Crystal, Symmetry, Case, Functional, Remark, Result, experiment
(010) Pt3Ti2 surface, Cmcm, 9.5 Å slab, r2SCAN meta-GGA, -, surface energy 1.7 J/m2, -
Mg3CdSe4, P-43m, "Sb substituting for Se, 1 in 16", r2SCAN meta-GGA, -, substitution energy 3.4 eV, -
CsIn2O2Rb, Cm, "neutral H interstitial, 36 atoms/cell", r2SCAN meta-GGA, -, net spin moment of the cell 1 μB; largest spin moment on one atom 0.104 μB, -
(001) La4ScY4 surface, I4/mmm, 5.1 Å slab, r2SCAN meta-GGA, -, work function 2.7 eV, -
AgS2Y, -, "(001) slab, thickness: approx. 12 Å, indexing: ordered cell, substitution: O for outermost S", r2SCAN meta-GGA, -, electron affinity 2.3 eV, -
(001) CuHf2Si4 surface, Cmcm, 3.6 Å slab, HISS, -, work function 4.5 eV, -
BaS6Ta2, C2/m, -, GGA-PBEsol, -, hole mass (harmonic mean over directions) 0.482 m_e, -
AsCdHK2, P21/m, "neutral O interstitial, supercell size: 30 atoms, reference: pure elements", r2SCAN meta-GGA, -, formation energy -3.4 eV, -
(10-10) AuBi2Ni surface, P-3m1, 7.5 Å slab, r2SCAN meta-GGA, -, surface energy 0.5 J/m2, -
Sc4InGaN2, P-6m2, "(11-20) surface, 6.4 Å film", DFT-LDA, -, density of states within about 0.2 eV of the Fermi level 0.753 states/eV per atom, -
(010) Ag2Al surface, P21/m, 6.0 Å slab, r2SCAN meta-GGA, -, density of states within about 0.2 eV of the Fermi level 0.286 states/eV per atom, -
(100) Al8W3 surface, C2/m, 4.5 Å slab, GGA-PBEsol, -, density of states within about 0.2 eV of the Fermi level 0.601 states/eV per atom, -
AcBiK2Se4, P2/m, "neutral vacant Bi site, 32 atoms/cell", GGA-PBEsol, -, computed widest gap near the Fermi level 2.126 eV; computed gap between filled and empty levels 0.000 eV, -
(100) Rh2Si surface, Pnma, 5.4 Å slab, r2SCAN+rVV10, -, surface energy 2.7 J/m2, -
Ti2AlN, P63/mmc, "Mg substituting for Al, 1 in 8", GGA-PBEsol, -, density of states within about 0.4 eV of the Fermi level 0.461 states/eV per atom, -
(11-20) Sb3Te2 surface, R-3m, 10.5 Å slab, r2SCAN meta-GGA, -, density of states within about 0.2 eV of the Fermi level 0.382 states/eV per atom, -
Ti6Ir7Al16, Fm-3m, -, vdW-DF-cx, doubtful: it includes the strain energy of another functional's geometry, formation energy -0.7 eV/atom, -
(10-10) InNi2Y surface, P63/mmc, 11.3 Å slab, GGA-PBEsol, -, surface energy 1.7 J/m2, -
(110) NbRh surface, Pmma, 7.8 Å slab, HSEsol, -, computed band gap 0.0 eV, "bulk NbRh (L1_0, P4/mmm): band gap 0 eV (a metal, no gap)"
Al5NbRh4, P4/mmm, "Hf atom occupying a Nb lattice site, 1 out of 4", GGA-PBEsol, -, density of states within about 0.4 eV of the Fermi level 0.340 states/eV per atom, -
HfO4V, P2/c, -, GGA-PBEsol, -, density of states within about 0.4 eV of the Fermi level 0.324 states/eV per atom; spin polarisation near the Fermi level 96.42 %; shear modulus (Hill average) 101.7 GPa; Young's modulus (Hill average) 267.2 GPa; largest spin moment on one atom 0.799 μB; Poisson's ratio (Hill average) 0.314, -
N6Sr, Fddd, "neutral O interstitial, supercell of 56 atoms, under nitrogen-rich conditions", SevenNet-0+D3(BJ) (machine-learned potential), -, formation energy 0.3 eV, -
AlAs3Ga2In3N3, Cm, -, BLYP, -, density of states within about 0.4 eV of the Fermi level 0.136 states/eV per atom, -
MnGa4, R-3m, "Pd substituting for Mn, 1 in 6", r2SCAN meta-GGA, doubtful, substitution energy 1.0 eV, -
Pb4Se3Sr2Te3, C2/m, -, HSE06 hybrid DFT, -, mean electron effective mass 0.19 m_e, -
BaRhPd2Ga4, R-3m, -, GGA-PBEsol, -, elastic constant C33 107.3 GPa; elastic constant C44 37.10 GPa; Poisson's ratio (Hill average) 0.321; longitudinal speed of sound in a polycrystal 4.008 km/s; transverse speed of sound in a polycrystal 2.057 km/s; elastic Debye temperature 257.8 K, -
YSi (yttrium monosilicide), P21/m, -, HSE06 hybrid DFT, -, bulk modulus 95 GPa, -
BaIrO6Rh, P312, -, r2SCAN meta-GGA, "doubtful: the average over energy may be far from the value at the Fermi level itself, and can even change the other way", density of states within about 0.4 eV of the Fermi level 0.553 states/eV per atom, -
rhombohedral perovskite AlBiO3, -, "P atom occupying an Al lattice site, doped with 12.5% phosphorus", r2SCAN+SOC, -, computed widest gap near the Fermi level 1.710 eV; computed gap between filled and empty levels 1.710 eV, -
(11-20) Al6CuNiPt2 surface, P3m1, 4.1 Å slab, r2SCAN meta-GGA, -, work function 4.7 eV, -
(10-10) Ag2Al2Ga4Mg3 surface, P-3m1, 7.6 Å slab, r2SCAN+D4, -, density of states within about 0.2 eV of the Fermi level 0.377 states/eV per atom, -
CaPdMnGe2, I-4m2, "(100) surface, 8.3 Å film", HSE06 hybrid DFT, -, density of states within about 0.2 eV of the Fermi level 0.350 states/eV per atom; largest spin moment on one atom 4.218 μB, -